First-principles data

KSrNbBiO6 (F-43m) by MACE-MPA-0 (machine-learned potential) -> volume per atom 15.2 Å³ per atom
2H-LiNbS2 (P63/mmc), -1.2% uniaxial strain along [11-20] by PBEsol -> ⟨ε⊥⟩ 0.275 %